First-principles data

| Crystal | Symmetry | System | Theory | Formation energy from the elements [eV atom⁻¹] |
|---|---|---|---|---|
| CaZnO<sub>2</sub> | R-3m, no. 166 | R-3m ordered phase, 38% dissimilar pairs | SevenNet-0 (machine-learned potential) | -2.12 |
| CuAlTe<sub>2</sub> | R-3m, no. 166 | - | DFT (PBE) | -0.14 |
| MgZn<sub>2</sub>S<sub>3</sub> | Cc, no. 9 | - | DFT-LDA | -1.09 |
| NaLaZr2O6 | Imm2 | - | r²SCAN+D3(BJ)-ATM | -3.49 |
| Si2CO2 | I-4m2 | - | r²SCAN+rVV10 | -1.76 |
| NaAlMnO4 | P6222 | - | PBE+U | -2.24 |
| HfIn<sub>3</sub>N<sub>4</sub> | Pm-3m, no. 221 | - | DFT (PBEsol) | -0.20 |
| ordered GaSb<sub>0.2</sub>As<sub>0.8</sub> | R3m, no. 160 | - | DFT-LDA | -0.27 |